DFT results

compound	symmetry	case	observed	method	remark	result
Ru	P63/mmc	randomly placed interstitial B atoms, 12.0 per 100 lattice sites	-	r²SCAN on PBEsol geometries	-	Fermi-level DOS per atom 0.78 states/(eV atom)
Ca$_{2}$Pt$_{2}$Cd	Immm	r2SCAN structure, axes a < b < c	-	LAK	-	areal ballistic conductance for transport normal to the (001) plane 0.361 ×10¹⁵ S/m²; areal ballistic conductance for transport normal to the (100) plane 0.564 ×10¹⁵ S/m²; areal ballistic conductance for transport normal to the (010) plane 0.537 ×10¹⁵ S/m²; areal ballistic conductance for transport normal to the (110) plane 0.569 ×10¹⁵ S/m²; areal ballistic conductance for transport normal to the (101) plane 0.560 ×10¹⁵ S/m²; areal ballistic conductance for transport normal to the (011) plane 0.500 ×10¹⁵ S/m²
non-crystalline In–Ga–Zn oxide with [In]:[Ga]:[Zn] = 1:3:6	-	O atom (bonded to 1 Ga and 3 Zn at 1.87 to 2.21 Å), defect-free, quenched sample 3	-	HSE06 on r²SCAN geometries	such values missed their lab check; a learned potential made the glass; the sign means little, as η is near 1	nuclear quadrupole coupling constant C_Q of ¹⁷O 3.39 MHz
gas-phase reaction SiCl3OCH(CH2N(CH3)2)(CH3) → CH3N(CH3)CH2CHCH2 + SiCl3OH	-	-	-	transition-state theory on PBE0-D3(BJ) with Lindemann falloff	the same calculation in ωB97M-V missed its lab check on main-group rates	log10 of the first-order rate constant in s⁻¹ at 300 °C under 100 Pa of N$_{2}$ -7.1
amorphous HfO2 with 6.7 OH per nm²	-	HfCl4 adsorbed on a full inhibitor layer of methanesulfonic acid (bound by MeSO3H + OH* → CH3SO3* + H2O; 4.2 per nm²), less one molecule per cell,, 1.19 nm² cell	-	r²SCAN+rVV10	not checked against measurements; includes a rearrangement of the surface; one patch of a glass that a learned potential made; the reference layer relaxed to a lower form	adsorption energy for molecular (undissociated) adsorption, negative if favorable -1.25 eV
surface reaction CCCCC_ads → CCCC_ads + C$_{ads}$ over Ir(111)	-	-	-	harmonic transition-state theory on RPBE//rev-vdW-DF2	-	log10 of the forward rate constant in s⁻¹ at 200 °C -1.7; log10 of the forward rate constant in s⁻¹ at 300 °C 0.8; log10 of the forward rate constant in s⁻¹ at 400 °C 2.5; log10 k$_{b}$ (s⁻¹ per site, unit coverages) at 300 °C 1.2
interstitial oxygen in low-density amorphous InGaZnO$_{4}$ (5.53 g/cm³)	-	charge -2, as an oxide ion, with O bonded to In at 2.05 Å, In at 2.06 Å, In at 2.10 Å	-	DFT (r2SCAN)	a learned potential made the glass	wavenumber of the highest harmonic normal mode of the defect in a frozen host 607 cm-1; q$_{Bader}$ of that O -1.24 e
amorphous In-Zn-O with In:Zn = 1:1	-	O atom (bonded to 2 In and 3 Zn; 3.11 Å from the defect) at an O vacancy holding one H (charge +1; as H on metal; the missing O was bonded to 3 In and 1 Zn; nearest metals In at 2.0 Å, In at 2.3 Å, In at 2.5 Å, Zn at 2.6 Å and Zn at 2.6 Å)	-	LAK on r²SCAN geometries	such values missed their lab check; a learned potential made the glass	nuclear quadrupole coupling constant C_Q of ¹⁷O 0.70 MHz
few-layer WS$_{2}$ (N = 3) with AbA CaC AcA stacking order	-	sites lettered from the bottom, anions in capitals	-	optB86b-vdW	not checked against measurements	a (fixed at the monolayer value) 3.168 Å; E$_{b}$ per interface 25.14 meV/Å²; ΔV (top vacuum − bottom vacuum) 57.3 mV; 2D polarization P$_{z}$ (+z upward, normal to the layers) 0.507 pC/m
near-interface V_N, Si$_{3}$N$_{4}$ on the polar faces of Al$_{0.25}$Ga$_{0.75}$N	-	3.7 Å into the amorphous Si3N4 from interface 2, the N face, (000-1), of Al0.25Ga0.75N against Si3N4, at a site bonded to 3 Si	-	hybrid DFT (HSE06)	one site in one model; this method missed its lab check	isotropic HFCC (29Si) of the atom with the largest spin population, charge state +2 -299.2 MHz
TiN(111), with a full layer of O in the places of the next N, and H on one O in three versus methylated amorphous SiO2 (a model of SiOCH), with 2.8 Si-CH3 and 1.4 OH per nm²	-	initial uptake of bis(ethylcyclopentadienyl)ruthenium after the inhibitor butylphosphonic acid (100 Pa; a layer with a one-molecule gap in each cell wherever it stays, which leaves SiOCH with none), precursor at 10 Pa	-	transition-state theory on r²SCAN+rVV10 (no better than guessing on published processes)	this method missed its lab check on sticking probabilities; first steps on ideal surfaces, not a film's selectivity; one patch of a glass that a learned potential made; the limits are for a further step that takes 1 s or no time; the slab may have a lower form; this approach missed its lab check on selectivity; uptake on SiOCH may be too high; uptake on oxidised TiN is rough	log₁₀ of uptake rate on oxidized TiN over SiOCH (lower limit, 150 °C) 2.2; upper end of the estimated range of log10 of the oxidized TiN to SiOCH uptake rate ratio at 150 °C 22.8
B at the Σ13 (431) symmetric tilt grain boundary about [$\bar{1}$11] in bcc Mo	-	one solute atom per 1.01 nm²	-	RPBE	only its sign in r2SCAN was checked against measurements	change in Griffith work of interfacial separation per solute atom (Rice-Wang, negative if embrittling), solute kept at the site where cleavage finds it 0.59 eV
gaseous Co(dmamp)2	-	dmamp: 1-dimethylamino-2-methyl-2-propoxo	-	PBE0-D3(BJ)	-	energy of the quartet relative to the doublet 10.9 kJ/mol
monoclinic gallia	-	$\mathrm{Ir_{Ga}}$ defect, on the 4i site with 6 O neighbours at a mean 2.00 Å	Ga2O3 (C2/m): defect level below the conduction band = 2.25 eV (single crystal, for Ir, deep donor, Ir3+/Ir4+, Ga(II) site, optical threshold, photoinduced IR absorption)	G₀W₀@r²SCAN + r²SCAN relaxation energies	spin-orbit coupling matters here, and is left out; less sure for a partly filled d or f shell; the host's gap may be too narrow; not converged with the cell's size; not checked against measurements	E(0/1+) - E$_{VBM}$ 2.66 eV
[Zr(C$_{6}$H$_{5}$O$_{7}$)(OH)(H$_{2}$O)$_{4}$] in aqueous solution	-	square antiprismatic, singlet, ligand bound by 1 alcohol O and 2 carboxyl O, protonated at carboxyl O; ligand, in any protonation state: citrate	-	ωB97M-V/SMD//B3LYP-D4 with no outer waters	-	E(HOMO) -9.503 eV; LUMO eigenvalue (state may have diffuse character) 0.562 eV; continuum-model energy of solvation -307.7 kJ/mol; dipole moment 24.60 D
InGaZnO4 (R3m) with Ge on 6.25% of the Ga sites (7.7×10²⁰ cm⁻³)	-	crystal with Ga and Zn in separate layers, periodic array of neutral dopants, at the undoped r2SCAN lattice, no spin-orbit coupling	-	LAK on r²SCAN geometries	not checked against measurements	relative band velocity at E$_{F}$ (doped/undoped, with the dopant-array band-folding correction) 1.01; unfolded-band spectral weight at k$_{F}$ 98 %; projection of the band onto Ge atoms at the Fermi surface 2.1 %; projected weight of the undoped band on the atom to be replaced, at the Fermi surface 1.0 %
Cu2O(100) with 5.6 bridging OH per nm² (a model of copper's native oxide)	-	bis(tert-butylimido)bis(dimethylamido)molybdenum adsorbed, 1.43 nm² cell	-	rev-vdW-DF2//r²SCAN+rVV10	not checked against measurements	adsorption energy for molecular (undissociated) adsorption, negative if favorable -1.03 eV
non-crystalline In$_{2}$O$_{3}$	-	O atom (neighbours In at 2.08 Å (which has 4 O), In at 2.19 Å (4 O), In at 2.24 Å (5 O), In at 2.29 Å (7 O); 2.55 Å from the defect) at an O vacancy (charge 0; the missing O was bonded to 3 In; nearest metals In at 1.8 Å, In at 1.8 Å, In at 2.5 Å, In at 3.4 Å and In at 3.7 Å), 1 eV broadening, energy scale calibrated to ZnO's measured peak	-	LAK with a full core hole on r²SCAN geometries	such values missed their lab check; a learned potential made the glass	photon energy at which the O K-edge absorption cross section first reaches 0.25 Mb 530.91 eV; absorption-weighted mean photon energy ⟨E⟩ at the O K edge from 528 to 548 eV 538.26 eV; O K-edge XAS peak position (1st of 3 peaks) 533.6 eV; energy of the 2nd of 3 maxima in the oxygen K-edge X-ray absorption spectrum 540.8 eV; O K-edge XAS peak energy E$_{peak}$ (3rd of 3) 544.1 eV
dried non-crystalline SiO$_{2}$ with strained, surface-exposed Si and free OH at an areal density of 1.4 nm⁻²	-	surface Si atom (bonded to 3 O, and to F of the adsorbate; 1.5 Å below the adsorbate-free surface's top heavy atom) beside reacted BF3 (split into BF2 (on O) and F (on Si)), coverage 0.69 per nm²	-	HSE06 ΔSCF on r²SCAN+rVV10 geometries	its lab check passed, but had no case like this; one small patch, and a learned potential made the glass; the surface is metastable, as it has a lower form; other products may be lower	Si 2p3/2 binding energy (referenced to the vacuum level of the adsorbate-free surface, calibrated to one measured line) 109.37 eV; ΔBE(Si 2p3/2) vs. the substrate peak 0.52 eV
bulk MgCl2	R-3m	etch reaction MgCl2(s) + CH4(g) → MgCl(CH3)(g) + HCl(g)	-	HSE06-D3(BJ)//r²SCAN+rVV10	only r2SCAN+rVV10 has a lab check's verdict	energy of the overall reaction per atom removed 4.96 eV
non-crystalline In–Ga–Zn oxide with [In]:[Ga]:[Zn] = 2:3:1	-	O atom (bonded to 2 In, 1 Ga and 1 Zn; 3.70 Å from the defect) at an O vacancy (charge 0; the missing O was bonded to 1 In, 1 Ga and 1 Zn; nearest metals Ga at 1.4 Å, Zn at 2.0 Å, In at 2.0 Å, In at 3.3 Å and Zn at 3.4 Å)	-	HSE06 on r²SCAN geometries	such values missed their lab check; a learned potential made the glass	nuclear quadrupole coupling constant C_Q of ¹⁷O -3.58 MHz
Pd$_{5}$AlI$_{2}$	I4/mmm	r2SCAN structure	-	DFT (r2SCAN)	without dispersion, so weakly bound layers or chains may lie too far apart	average Fermi velocity 4.24 ×10⁵ m/s
P-doped wurtzite Al$_{0.67}$Sc$_{0.33}$N (4.17% anion substitution)	-	stress-free, one quasi-random Al32Sc16P2N46 cell	-	hybrid DFT (HSE06)	this method missed its lab check	calculated bandgap energy (counting any defect levels) 3.36 eV
gaseous BMe(NH2)	-	name: amido(methyl)boron	-	B2GP-PLYP-D3(BJ)//ωB97X-D3(BJ)	not checked against measurements	IE_v 7.43 eV; adiabatic ionisation energy 6.05 eV
amorphous In-Zn oxide (In:Zn = 1:2)	-	O atom (bonded to 3 In and 1 Zn; 3.45 Å from the defect) at interstitial H (charge -1; as a hydroxyl; nearest metals Zn at 2.3 Å, Zn at 2.6 Å, Zn at 2.6 Å, Zn at 2.6 Å and Zn at 2.7 Å)	-	LAK on r²SCAN geometries	such values missed their lab check; a learned potential made the glass; it may ionize in a larger cell; metals trap two of the electrons, and in HSE06 such forms are almost never as stable as charge +1	nuclear quadrupole coupling constant C_Q of ¹⁷O 2.24 MHz
aqueous cleavage of the Si-O bond of Si(OH)2F-OSi(OH)3 (a cluster model of SiO2) by water (helped by acetic acid)	-	3 further explicit waters, etchant at 1 mol/L, an alternative to the lowest path found, associative path	-	LC-ωPBE-D3(BJ)/SMD//B3LYP-D4	this method missed its lab check	free energy of activation ΔG$_{act}$ (25 °C, max. rise from reactants or any prior minimum) 59.3 kJ/mol
dissociation of adsorbed CH$_{2}$CCCHCHCH into adsorbed CH$_{2}$CCCHCHC and H on Rh(211)	-	-	-	harmonic transition-state theory on rev-vdW-DF2	this method missed its lab check on barriers	log10 of the forward rate constant in s⁻¹ at 200 °C 9.2; log10 of the forward rate constant in s⁻¹ at 300 °C 10.0; log10 of the forward rate constant in s⁻¹ at 400 °C 10.5; log10 k$_{b}$ (s⁻¹ per site, unit coverages) at 300 °C 6.3
perovskite SrTiO3 with 1 Ba for Sr in 4 formula units	-	(110) film at +2% biaxial strain, space group Pm, pseudocubic axes a ≤ b	-	r²SCAN+rVV10	not checked against measurements; for one orientation of the dopants; the cell is polar, so this may be a frozen ferroelectric's response; omits the quantum motion that keeps real SrTiO3 non-polar; includes local shifts around the defects	point-charge polarization with formal ionic charges 24.1 μC/cm²
Ti substituting for Al at the (211) twin boundary in θ-CuAl2	-	2.71 solute atoms per nm²	-	r²SCAN + Landauer transport	this method missed its lab check on pure metals' clean boundaries; may include another fault beside the boundary; the solute changed the boundary's structure; may not be converged	RA_doped − RA_clean 0.214 fΩ m²; resistance–area product (RA) 1.13 fΩ m²; mean electron reflectivity 51.8 %; specific Landauer conductance (per unit area) 0.4591 ×10¹⁵ S/m²
aqueous reaction with reactants HF and SiHBr(SiH$_{3}$)$_{2}$ and products HBr and SiHF(SiH$_{3}$)$_{2}$	-	undissociated molecules at 1 mol/L in pure water, no explicit solvent	-	PBE0-D3(BJ)/SMD//B3LYP-D4	checked against only a few measurements; the continuum hydrates HF too weakly	Gibbs free energy of reaction at 25 °C -2.8 kJ/mol
a free-standing (110) film of 6 cation layers cut from non-polar orthorhombic (Pbcn) Hf0.5Zr0.5O2	-	indexed on a 5.0 × 5.7 × 5.2 Å cell, Hf and Zr in alternate planes, bare	-	LDA on r²SCAN+rVV10 geometries	not checked against measurements	surface formation energy (mean of both faces) 1.57 J m-2; E − E(bulk monoclinic P21/c) 514.5 meV per cation; energy of the uncleaved crystal above the bulk monoclinic phase (space group P21/c) 194.3 meV per cation; vacuum-level difference ΔE$_{vac}$ between the two sides (absolute value) 0.01 eV
the reaction Ti(NH3)Br4* → Ti(NH3)Br3* + Br* on N/Ti-terminated TiN(100)	-	-	-	RPBE//rev-vdW-DF2	this method puts whole depositions too far uphill	ΔE of reaction with adsorbates at infinite separation 0.45 eV